According to harmonic transition-state theory on rev-vdW-DF2, the ring-to-chain isomerization of adsorbed C6 on Ru(10-15) (chain-C6: a chain of bare carbon atoms, ring-C6: a ring of bare carbon atoms) (remark: this method missed its lab check on barriers) has a log10 of the forward rate constant in s⁻¹ at 200 °C of 9.5, a log10 of the forward rate constant in s⁻¹ at 300 °C of 10.2, a log10 of the forward rate constant in s⁻¹ at 400 °C of 10.7 and a log10(k_−1/s⁻¹), reverse step, T = 300 °C of -3.8.

At the harmonic transition-state theory on RPBE//rev-vdW-DF2 level, H2* + Br* → HBr* + H* on Mo(110) predosed to 3.6 Br per nm² (1.12 nm² of surface per periodic cell) (remark: no saddle was found on the path) shows a 200 °C forward rate constant per site at unit coverages, log10(k/s⁻¹) of -5.8, a 300 °C forward rate constant per site at unit coverages, log10(k/s⁻¹) of -2.4, a 400 °C forward rate constant per site at unit coverages, log10(k/s⁻¹) of 0.0 and a log10 of the reverse reaction rate per site in s⁻¹ at unit coverages and 300 °C of 8.7.